First-principles data

| crystal | symmetry | case | method | remark | result |
|---|---|---|---|---|---|
| body-centered cubic V | - | Mg_{V} defect, 1 in 32 | PET-OMat-S (machine-learned potential) | - | substitution energy E_sub 1.60 eV |
| Na2Cu2ZrS4 | C2/m, #12 | - | DFT (PBEsol) | - | ΔEf -1.10 eV per atom |
| Fe | P6/mmm, #191 | (11-20) surface plane, 9.5 Å film | DFT (PBEsol) | doubtful | magnetic moment per atom 0.26 μB per atom |
| V2Mo2Al3 | R-3m, #166 | - | PET-OMAD-S (machine-learned potential) | - | average volume per atom 14.3 A^3/atom |
| AuInSn | F-43m, #216 | He_{i}⁰ defect, 24-atom cell | HSE06 hybrid DFT | doubtful | near-Fermi-level density of states (DOS, window half-width ≈ 0.4 eV) 0.254 states/eV per atom |
| Au7CuAl2 | I4/mmm, #139 | (100) surface plane, 8.3 Å film | SG4 | doubtful | near-Fermi-level density of states (DOS, window half-width ≈ 0.2 eV) 0.390 states/eV per atom |
| CaPS3 | R-3, #148 | P_{S}⁰ defect, 40-atom cell, from the pure elements | TM | doubtful: it includes the strain energy of another functional's geometry | formation energy 2.59 eV |
| AgS2 | Pa-3 | (001) surface, 12.2 Å film | HSE06 hybrid DFT | doubtful: it includes the strain energy of another functional's geometry | surface energy 0.20 J m-2 |
| MgYCu2 | Fm-3m, #225 | Pd_{Cu} defect, 6.25% Pd | r2SCAN meta-GGA | - | length of lattice vector a 6.624 Å; mean dopant–neighbour distance over the 8 closest atoms 2.879 Å; lattice volume change on a per-atom basis 0.299 % |
| InGa4NAs4 | R3m, #160 | Cd_{Ga} defect (site 1 of 4), 1 in 16 | r2SCAN meta-GGA | - | substitution energy E_sub 1.37 eV |
| InPb2I5 | Fmmm, #69 | I_{i}⁰ defect, 32-atom cell, from the pure elements | DFT-LDA | doubtful: it includes the strain energy of another functional's geometry | formation energy 0.10 eV |
| ZrTi4VN6 | P1 | neutral Ti vacancy (site 3 of 4), 36-atom cell, from the pure elements | r²SCAN+SOC | doubtful: it includes the strain energy of another functional's geometry | formation energy 2.92 eV |
| ZrPtPdIn | F-43m | - | DFT (PBEsol) | - | average volume per atom 17.5 A^3/atom |
| LaRhSi2 | Cmcm | (001) surface, 6.3 Å film | PET-OMat-S (machine-learned potential) | - | surface energy 1.16 J m-2 |
| LaPtPdAl2 | P4/nmm, #129 | (100) surface plane, 6.5 Å film | r2SCAN meta-GGA | - | workfunction 3.79 eV |
| C40 TiSi2 | P6222 | - | r2SCAN meta-GGA | - | near-Fermi-level density of states (DOS, window half-width ≈ 0.2 eV) 0.390 states/eV per atom |